Fe2 Mn1 N1 Zn1 in P4/mmm, no. 123
functional: PBEsol
C13: 131.7 GPa
C33: 477.9 GPa
C44: 107.5 GPa
largest on-site spin moment: 1.318 μB
ν (Hill average): 0.279
longitudinal sound velocity v$_l$ (polycrystalline): 6.943 km s⁻¹